1. akimotoite (MgSiO3) (space group R-3), Hf substituting for Mg, 1 in 14: DD-r2SCANH calculated largest energy gap near the Fermi level 6.777 eV, calculated energy of the lowest unoccupied state relative to the highest occupied state 3.046 eV, total magnetic moment per cell 2 Bohr magnetons; vs observed: undoped MgSiO3 (enstatite, Pbca): band gap = 8.8 eV (300 K, normal-incidence specular reflectance)
2. CuBC4N4 (space group P-43m, #215): r2SCAN+rVV10 calculated largest energy gap near the Fermi level 3.473 eV, calculated energy of the lowest unoccupied state relative to the highest occupied state 3.473 eV
3. ordered Ge0.625Si0.375 (space group Amm2, #38), neutral interstitial Si, 48-atom cell: GW (G0W0@r2SCAN) calculated largest energy gap near the Fermi level 0.542 eV, calculated energy of the lowest unoccupied state relative to the highest occupied state 0.542 eV
4. ordered CdS0.5Se0.5 (space group Cm, #8): r2SCAN calculated largest energy gap near the Fermi level 1.296 eV, calculated energy of the lowest unoccupied state relative to the highest occupied state 1.296 eV
5. Cs2NaYCl6 (space group Fm-3m), neutral H interstitial, 30-atom cell: r2SCAN calculated largest energy gap near the Fermi level 3.543 eV, calculated energy of the lowest unoccupied state relative to the highest occupied state 3.543 eV
6. 15R-SiC (space group R3m, #160), Sn dopant on a Si site (site 3 of 5), 1 in 20: PBE0 calculated largest energy gap near the Fermi level 3.419 eV, calculated energy of the lowest unoccupied state relative to the highest occupied state 3.419 eV; vs observed: undoped SiC (15R, R3m): band gap = 3.0 eV (indirect)
7. BaSi4O9 (space group P-6c2), Pt substituting for Si (6-fold site), 1 in 8: r2SCAN+rVV10 calculated largest energy gap near the Fermi level 3.525 eV, calculated energy of the lowest unoccupied state relative to the highest occupied state 3.525 eV
8. Ga2AlB3As6 (space group Cm): PBEsol+D3(BJ) calculated largest energy gap near the Fermi level 0.378 eV, calculated energy of the lowest unoccupied state relative to the highest occupied state 0.378 eV